Q: What does PET-OMat-S (machine-learned potential) give for the Pd-Zn-In compound PdZnIn4 in P4/mmm?
A: The ΔE_f is -0.21 eV/atom.

Q: What does GGA-PBEsol give for HfZrGe2O8 in Cm?
A: The theoretical minimum direct energy gap is 3.745 eV.

Q: What does r²SCAN give for Rb2AgRhF6 (rubidium silver rhodium fluoride) in Fm-3m?
A: The volume is 16.3 Å³/atom.

Experiment gives unstrained AgCu (amorphous) a density of 9.75 g/cm³ (metallic glass).
Task: estimate the r²SCAN result for the Ag-Cu compound AgCu in P2_1/m (uniaxial strain ε = +1.5% along [001]).
Answer: unit cell dimension a 6.789 Å, lattice parameter b 2.780 Å, c-axis lattice parameter 7.037 Å, ρ 9.803 g/cm3, mean distance to the closest neighbouring atom 2.592 Å and shortest bond length from Cu to its first coordination sphere 2.493 Å

Q: What does GGA-PBEsol give for W in Fd-3m?
A: The density of states N(E) averaged over approximately E_F ± 0.2 eV is 1.389 states/eV per atom.

Q: What does HSE06 give for GaAl6BN8 in P3m1?
A: The ΔE_f is -1.21 eV/atom.

Q: What does r²SCAN give for the Hf-V-Cr-Mn compound Hf6VCrMn8 in I4/mmm (remark: doubtful)?
A: The ΔE_f is 0.05 eV/atom.

Q: What does GGA-PBEsol give for MgIrRuFeC in Pmmm (remark: not the ground state)?
A: The polycrystalline longitudinal elastic wave velocity v_l is 6.006 km s⁻¹, the polycrystalline shear wave velocity is 3.410 km s⁻¹ and the elastic Debye temperature θ_D is 488.8 K.